At the PBEsol level, MnCuPtAu (space group Pmmm) shows a longitudinal speed of sound in a polycrystal of 4.305 km/s, a transverse speed of sound in a polycrystal of 2.146 km/s and an elastic Debye temperature of 295.6 K. According to PBEsol, LaZnGa (space group Ima2) has a longitudinal speed of sound in a polycrystal of 4.122 km/s, a transverse speed of sound in a polycrystal of 2.454 km/s and an elastic Debye temperature of 290.3 K. At the LDA level, Mg2SnSiP4 (space group I-4) shows a longitudinal speed of sound in a polycrystal of 6.095 km/s, a transverse speed of sound in a polycrystal of 3.172 km/s and an elastic Debye temperature of 376.1 K. At the PBEsol level, Al2Ga2SiO8 (space group C2/m) shows a longitudinal speed of sound in a polycrystal of 8.360 km/s, a transverse speed of sound in a polycrystal of 4.711 km/s and an elastic Debye temperature of 725.8 K. At the PBEsol level, Ru2CuAl3 (space group Amm2) shows a longitudinal speed of sound in a polycrystal of 6.397 km/s, a transverse speed of sound in a polycrystal of 3.485 km/s and an elastic Debye temperature of 487.1 K. At the PET-OMAD-S (machine-learned potential) level, CuSn2 (space group Fm-3m) shows a longitudinal speed of sound in a polycrystal of 3.498 km/s, a transverse speed of sound in a polycrystal of 1.455 km/s and an elastic Debye temperature of 175.7 K. At the PET-OMAD-S (machine-learned potential) level, IrO2 (space group Pa-3) shows a longitudinal speed of sound in a polycrystal of 6.308 km/s, a transverse speed of sound in a polycrystal of 3.428 km/s and an elastic Debye temperature of 536.9 K. At the PET-OMat-S (machine-learned potential) level, Na3SH (space group Pm-3m) shows a longitudinal speed of sound in a polycrystal of 5.474 km/s, a transverse speed of sound in a polycrystal of 3.377 km/s and an elastic Debye temperature of 428.0 K. According to PET-OMAD-S (machine-learned potential), KRbTe (space group F-43m) has a longitudinal speed of sound in a polycrystal of 2.615 km/s, a transverse speed of sound in a polycrystal of 1.445 km/s and an elastic Debye temperature of 132.6 K. At the PBEsol level, TiMoGeSi3 (space group C2) shows a longitudinal speed of sound in a polycrystal of 7.502 km/s, a transverse speed of sound in a polycrystal of 4.536 km/s and an elastic Debye temperature of 620.7 K. According to PBEsol, Ti2FeSn3 (space group Cmmm) (remark: not the ground state) has a longitudinal speed of sound in a polycrystal of 4.830 km/s, a transverse speed of sound in a polycrystal of 2.640 km/s and an elastic Debye temperature of 322.1 K. At the MACE-MPA-0 (machine-learned potential) level, TiFeIrZn (space group F-43m) shows a longitudinal speed of sound in a polycrystal of 5.016 km/s, a transverse speed of sound in a polycrystal of 2.505 km/s and an elastic Debye temperature of 349.9 K. At the PBEsol level, Sr2H3F (space group Pn-3m) shows a longitudinal speed of sound in a polycrystal of 4.992 km/s, a transverse speed of sound in a polycrystal of 2.903 km/s and an elastic Debye temperature of 379.9 K. At the MACE-MPA-0 (machine-learned potential) level, Sc3GeO (space group Pm-3m) shows a longitudinal speed of sound in a polycrystal of 5.721 km/s, a transverse speed of sound in a polycrystal of 3.058 km/s and an elastic Debye temperature of 394.7 K. At the PET-OMAD-S (machine-learned potential) level, CsInH4 (space group F-43m) shows a longitudinal speed of sound in a polycrystal of 1.828 km/s, a transverse speed of sound in a polycrystal of 1.360 km/s and an elastic Debye temperature of 156.6 K. According to PBEsol, WVN (space group P2/m) has a longitudinal speed of sound in a polycrystal of 6.090 km/s, a transverse speed of sound in a polycrystal of 2.996 km/s and an elastic Debye temperature of 450.3 K.